Calculated properties

[r2SCAN+rVV10] (0001) surface of β-Si3N4 bearing 6.0 NH2 and 6.0 NH per square nanometer, band of the symmetric N-H stretch of NH2 bonded to Hf (the higher in wavenumber of 2 such; one mode per cell) at the reacting site after the step N-HfCl2(NH2)* + NH3 → N-HfCl(NH2)2* + HCl (earlier: HfCl4 binds at N-H and loses Cl as HCl, then NH3 replaces the grafted group's Cl with NH2, releasing HCl), cell area 1.5 nm² (remark: such values missed their lab check in r2SCAN+rVV10; the product may have lower forms): harmonic vibrational wavenumber ν̃ = 3490 cm-1, anharmonic wavenumber estimated from a Morse potential = 3331 cm-1, harmonic wavenumber with deuterium substituted for hydrogen = 2524 cm-1
[DFT-r2SCAN] Ni at the Ir(111)/α-quartz SiO2(0001) coincidence interface with O-terminated SiO2, Γ = 1/0.83 atoms/nm², 13:4 interface supercell, twisted by 13.9°, SiO2 lattice strained -0.4% and -0.4% (remark: this method missed its lab check; an idealized interface, with no sites tried inside the SiO2; the partner has distorted; may depend strongly on the coverage; the fracture surfaces are metastable; the bare oxygen-rich face may have a lower form): change in Griffith work of interfacial separation per solute atom (Rice-Wang, negative if embrittling), solute on the iridium fracture surface = 0.99 eV, ΔW_sep per unit area, solute staying with the Ir slab on separation = 0.19 J/m^2
[ωB97M-V//r2SCAN+rVV10] CdF2(111), reaction Cd* + 2 F* + Si(CH3)3(OCH3)(g) → Cd vacancy + CdF(OCH3)(g) + SiF(CH3)3(g) at a top Cd atom (originally bonded to 7 F), 1.50 nm² cell (remark: r2SCAN+rVV10 missed its lab check on which materials etch): overall reaction energy per atom removed = 4.64 eV
[ωB97M-V//ωB97X-D3(BJ)] gas-phase dissociative ionization e⁻ + TeMe(NEt2) → TeMe + NEt2⁺ (rearranged) + 2 e⁻ (remark: not checked against measurements): thermochemical reaction threshold ΔE(0 K) = 6.72 eV
[PBEsol ΔSCF on r2SCAN+rVV10 geometries] hydroxylated wz-ZnO(0001) (5.6 μ-OH nm⁻²), Si atom (in H8NSi3; bonded to 2 H and N, and to O of the surface; Si-N 1.80 Å, Si-surface O 1.60 Å) of reacted trisilylamine (split into H8NSi3 (on O and Zn) and H (on Zn)), θ = 0.92 nm⁻² (remark: not checked against measurements; the slab has an unscreened polarization field; other products may be lower): Si 2p3/2 CLS (reference: Si bonded to 3 H and N in SiH3(NSi2H6) gas) = -2.70 eV
[r2SCAN ΔSCF on r2SCAN+rVV10 geometries] 2×1-reconstructed Si(100) slab with both atoms of every dimer singly Cl-terminated, C atom (in C13H17HfO; bonded to 3 H and O) of reacted Hf(MeCp)2Me(OMe) (split into C13H17ClHfO (with Cl from the slab, with no bond to the surface) and CH3 (on Si)), θ = 0.42 nm⁻² (remark: not checked against measurements; other products may be lower): core-level C 1s binding-energy shift (relative to C bonded to 3 H and O in gaseous Hf(MeCp)2Me(OMe)) = -0.48 eV, initial-state part of the C 1s shift (relative to C bonded to 3 H and O in gaseous Hf(MeCp)2Me(OMe)) = 0.23 eV, final-state (screening) part of the C 1s shift (relative to C bonded to 3 H and O in gaseous Hf(MeCp)2Me(OMe)) = -0.71 eV
[r2SCAN+rVV10] TiSi2O6 glass, one NO molecule, lowest-energy interstitial site of one cell, centre 2.49 Å from the nearest pristine host atom, shortest contact with the host N···Ti 2.73 Å, static configuration (remark: a learned potential made the glass; bonds of the glass change; the search can miss sites where the gas takes an electron or reacts; counted from a lower form of the glass): highest harmonic vibrational wavenumber of the guest in the rigid glass = 1980 cm-1, 2nd highest harmonic frequency from the guest-only partial Hessian = 210 cm-1, rigid-host harmonic frequency ω of guest mode 3 (in descending order of frequency) = 200 cm-1, harmonic vibrational frequency of the guest's 4th highest mode with the glass atoms frozen = 110 cm-1, harmonic vibrational frequency of the guest's 5th highest mode with the glass atoms frozen = 90 cm-1, harmonic vibrational frequency of the guest's 6th highest mode with the glass atoms frozen = 50 cm-1
[DFT-PBEsol] Si at the Σ7 symmetric tilt grain boundary of bcc W with boundary plane (321) and tilt axis [-111], 1 solute atom per 0.94 nm² (remark: only its sign in r2SCAN was checked against measurements): Rice-Wang change in work of separation per solute atom, solute at its most stable site on either fracture surface (negative if embrittling) = -0.88 eV
[DFT-HSE06] o-HfO2 in Pca2_1, No. 29, In-for-Hf substitution, charge +1, spin 1, about C1 symmetry, nucleus: O with 2 Hf at 2.12 to 2.18 Å, 1 In at 2.33 Å and 1 O at 2.42 Å, with the most spin (remark: a lower, rearranged state exists; the electron may be partly the host's own): PAW-sphere p spin population of the atom = 0.597 electrons
[DFT-r2SCAN] a-In–Ga–Zn–O with cation ratio In:Ga:Zn = 4:1:1, O atom (bonded to 2 In and 1 Ga; 3.11 Å from the defect) at an O vacancy (charge +2; the missing O was bonded to 2 In and 1 Ga; nearest metals Ga at 2.2 Å, In at 2.3 Å, In at 2.4 Å, Zn at 3.0 Å and In at 3.0 Å) (remark: not checked against measurements; a learned potential made the glass; includes a lasting rearrangement of the glass; without the cell's charged background, about 0.2 eV higher per unit of positive charge; with the core hole its sign may differ): ΔEB(O 1s, initial state) with respect to the pristine-film O average = -0.14 eV, defect-induced initial-state shift in the O 1s binding energy of the same atom = -0.23 eV
[r2SCAN+rVV10] wurtzite-type Al0.67Sc0.33N(0001) capacitor with Ru-terminated RuAl(001) electrodes at zero bias, 8 cation planes thick, ordered alloy with zigzag chains of the rarer cation, CsCl-type RuAl strained to fit the film, abrupt single-domain model, polarized from bottom to top, with one N moved from the film's outermost layer into the electrode at the bottom interface, one per 83 Å², neutral cell, planes counted from the interface that the polarization points away from (remark: not checked against measurements; the electrode is strained by up to 5.5%): ΔE_band relative to EF at cation plane no. 7 (defective − defect-free) = 0.01 eV, ΔE_band relative to EF at cation plane no. 8 (defective − defect-free) = 0.01 eV
[r2SCAN with half a core hole] amorphous In-Zn-O with In:Zn = 5:1, O atom (of a hydroxyl; neighbours Zn at 2.02 Å (which has 4 O), In at 2.18 Å (6 O), In at 2.37 Å (6 O); H at 0.992 Å; 0.99 Å from the defect) at interstitial H (charge +1; as a hydroxyl; nearest metals Zn at 2.4 Å, In at 2.6 Å, In at 2.7 Å, In at 3.0 Å and In at 3.1 Å), broadening = 1 eV, energy calibrated to expt. ZnO peak (remark: not checked against measurements; a learned potential made the glass): cross section at the 1st of 2 maxima in the O K-edge NEXAFS spectrum = 0.73 Mb, σ_abs at O K-edge peak 2 of 2 = 1.46 Mb
[DFT-r2SCAN] Ti2AlN in P63/mmc, Sc migration by the vacancy mechanism, on Al's site, paired with a vacancy of Al (remark: this method missed its lab check; an upper bound; diffusion in real samples may be far faster): Ea for diffusion, equilibrium cv, vs. bulk Al = 4.11 eV
[DFT-PBEsol] Ca-substituted wurtzite ZnS (4.17% cation-site substitution), σ = 0, single SQS configuration, Zn46Ca2S48 (remark: not checked against measurements): thickness-mode electromechanical coupling coefficient kt² = 0.7 %
[r2SCAN with a full core hole] amorphous In-Ga-Zn oxide (In:Ga:Zn = 2:1:1), O atom (of those within 4 Å) whose 1s level changes most at an O vacancy (charge +2) (remark: such values missed their lab check; a learned potential made the glass; some sites aren't minima in HSE06; some sites include a lasting rearrangement of the glass): O K-edge NEXAFS centroid shift scatter (1σ, N = 34 sites) = 0.26 eV, shift of the intensity-weighted mean energy of the oxygen K-edge absorption from the same atom's defect-free value, averaged across the 4 sites where the absorber is bound to 2 In and 1 Ga = -0.13 eV, shift of the O K-edge absorption centroid relative to the same atom without the defect, mean over the 4 sites bonded to 2 In, 1 Ga and 1 Zn = -0.09 eV, shift of the intensity-weighted mean energy of the oxygen K-edge absorption from the same atom's defect-free value, averaged across the 3 sites where the absorber is bound to 2 In and 2 Zn = -0.09 eV, shift of the intensity-weighted mean energy of the oxygen K-edge absorption from the same atom's defect-free value, averaged across the 3 sites where the absorber is bound to 3 In and 1 Ga = -0.30 eV, shift of the O K-edge absorption centroid relative to the same atom without the defect, mean over the 6 sites bonded to 1 In, 1 Ga and 1 Zn = 0.11 eV
[rev-vdW-DF2] elementary step BH3* + F* ⟶ BH2* + HF* on F-precovered Mo(321) at 10.8 F per nm², surface cell area 1.11 nm² (remark: this method missed its lab check on clean surfaces' barriers; the layer rearranges into a higher form than its reference, and a lower one may exist): activation energy relative to the separately adsorbed reactants = 1.24 eV
[PBEsol on rescaled r2SCAN geometries] Mo3Si in Pm-3n, interstitial Cl, most stable site, Cl taken from Cl2 gas (remark: not checked against measurements): heat of solution without zero-point correction = 7.16 eV, ZPE-corrected solution energy (ZPE from r2SCAN) = 7.21 eV
[DFT-PBEsol] anatase TiO2 with 2 Ti replaced by W and 1 Ti vacancy per 16 f.u., energetically most favorable arrangement found, stress-free cell (C2), referred to ideal anatase axes with a ≤ b, mechanically clamped single-domain response at 0 K (remark: the same calculation in r2SCAN+rVV10 missed its lab check): avg. static dielectric constant κ = 50.9, static relative permittivity along the a axis = 63.8, b-axis static k value = 63.8, static permittivity εc = 24.9
[DFT-HSE06] Cu adatom on a freestanding 2H-MoTe2 monolayer (remark: the same atoms are lower as another defect; a charge is only barely stable; such values missed their lab check): trap level Et − Ev (0/-) = 1.43 eV, trap depth Ec − Et (0/-) = 0.14 eV, absolute (0/-1) transition level (vacuum level = 0) = -3.79 eV
[DD-PBE0 on HSE06 geometries] C in Fd-3m, No. 227, substitutional Ag atom, charge -2, spin 1/2, about Cs symmetry, nucleus: C with 3 C at 1.48 to 1.49 Å and 1 Ag at 1.91 Å, with the most spin: isotropic ¹³C hyperfine coupling constant = 61.4 MHz, ¹³C anisotropic hyperfine parameter b (A∥ = a + 2b) = 43.2 MHz, Voronoi atomic spin population ρ = 0.343 electrons
[DFT-r2SCAN] Ir in Fm-3m, No. 225, S occupying an off-center position inside the Ir vacancy, 108-atom host supercell: second principal value P2 of the elastic dipole tensor = 4.5 eV, maximum principal value of the elastic dipole Pij = 6.8 eV
[r2SCAN+rVV10] bare Rh(111) surface, surface Rh atom (bonded to 9 Rh, and to W of the adsorbate; level with the adsorbate-free surface's top heavy atom) beside intact adsorbed WOCl4, θ = 1.01 nm⁻² (remark: partly dissociated, with a bond stretched by over 18%; at best metastable, as a reacted form is lower): shortest Rh-Rh bond distance = 2.61 Å, longest Rh–Rh bond length = 2.76 Å, Rh–W bond length to the adsorbate = 2.45 Å
[r2SCAN+rVV10] a-SiO2 (4.1 OH/nm²), band of the Si-O stretch of OH bonded to Si (mixed with the motion of the slab's own bonds; the higher in wavenumber of 2 such; one mode per cell) at the reacting site before the step O-H* + O-Si(nPr)Cl2* → (O)2Si(nPr)Cl* + HCl (earlier: Si(nPr)Cl3 binds at O-H and loses Cl as HCl), cell area 1.5 nm² (remark: not checked against measurements; one small patch, and a learned potential made the glass): absolute IR intensity A per cell (E-field perpendicular to the surface) = 91 km/mol
[HISS] diamond-cubic Ge in Fd-3m, P on Ge's site next to Sb on Ge's site, net spin 0 μB at charge +2 and 1 μB at charge +1 (remark: one charge is never the lowest (negative U); the pair isn't bound at some charges; from an extrapolated curve; such values missed their lab check): lattice relaxation energy in charge state +1, starting from the relaxed structure of charge state +2 = 0.21 eV, electron–phonon coupling strength (Huang–Rhys factor) in charge state +1, from the geometry of charge state +2 = 13